ωB97X-D3(BJ) run on homogeneous gas-phase protolytic reaction between CrO2Cl2 and N2H4 producing CrO2(NH2NH)Cl and HCl finished: bond length r(Cr–Cl) (reactant 1, reacting bond) = 2.11 Å, Mayer bond order of the reacting Cr-Cl bond in the first reactant = 1.05, q(Cr) (Hirshfeld, reactant 1) = 0.70 e, separation between the H and N atoms of the second reactant's reacting bond = 1.02 Å, second-reactant Mayer bond order for the H–N bond that undergoes reaction = 0.99